Calculated properties

Calculations on the N dopant at the O site of amorphous In-Zn-O with cation ratio In:Zn = 1:1 (at an O site originally bonded to Zn at 1.97 Å, Zn at 1.98 Å, Zn at 2.02 Å, In at 2.21 Å) with r2SCAN meta-GGA (remark: a learned potential made the glass; not checked against measurements, and a related check on crystals missed; the RPA puts such levels lower in energy; one site in one model) yield a transition level below conduction band (+1/-1) of 0.44 eV.